DFT results

Task: estimate the MACE-MPA-0 (machine-learned potential) result for Ca₂PbWO₆ in C2/m, monoclinic.
Answer: bulk modulus 103 GPa

Q: What does GGA-PBEsol give for ordered Cd₀.₅Hg₀.₂₅Zn₀.₂₅Te in Pm, monoclinic?
A: The bulk modulus is 43 GPa.

Task: estimate the HSE result for ordered ZrMo₀.₅W₀.₅Ge₂Si₂ in C222, orthorhombic.
Answer: bulk modulus 143 GPa

Q: What does GGA-PBEsol give for PbAg₂Se₂ in P-3m1, trigonal?
A: The bulk modulus is 62 GPa.